First-principles data

r2SCAN with HSE06 band edges gives a HfNi₂Si₂/GaAs(100) Schottky contact (remark: this method failed its lab check) an n-type barrier height of 0.62 eV and a p-type barrier height of 0.60 eV.
r2SCAN+rVV10 with HSE06 band edges predicts that monolayer MoSi2N4 on Sc(0001) (remark: this method failed a lab check: a barrier's change between two contacts, against spectra) has an n-type barrier height of -0.118 eV and a p-type barrier height of 2.495 eV.
r2SCAN+rVV10 with HSE06 band edges gives Pnma PtSi(100) on R-3m Ca2Pt3O8(0001) (remark: this method failed a lab check: a barrier's change between two metals on one substrate) an n-type barrier height of 1.21 eV and a p-type barrier height of 1.75 eV.
r2SCAN+rVV10 with HSE06 band edges gives Pnma TiSi(110) on Im-3 CoSb3(110) (remark: this method failed a lab check: a barrier's change between two metals on one substrate) an n-type barrier height of 0.55 eV and a p-type barrier height of 0.24 eV.
r2SCAN with HSE06 band edges gives Tb on GaN(10-10) (remark: this method failed its lab check; 4f levels left out) an n-type barrier height of 1.28 eV and a p-type barrier height of 1.88 eV.
r2SCAN predicts that interfacial germanium impurity on silicon lattice sites, epitaxial NiSi₂(111) on Si(111), type A (sheet concentration of 1.95×10¹⁴ atoms/cm²) (remark: an idealized interface; this method failed its lab check) has a ΦBn of 0.52 eV and a p-type SBH of 0.26 eV.
r2SCAN with HSE06 band edges gives Y5Si3 on Si(111), with segregated Cl (remark: this method failed its lab check) an n-type barrier height of 0.28 eV and a p-type barrier height of 0.84 eV.
r2SCAN+rVV10 with HSE06 band edges gives the Mo₃Ga(110) (Pm3̄n)/BaSnO₃(110) (Pm3̄m) contact (remark: this method failed a lab check: a barrier's change between two metals on one substrate) an n-type barrier height of -0.52 eV and a p-type barrier height of 3.10 eV.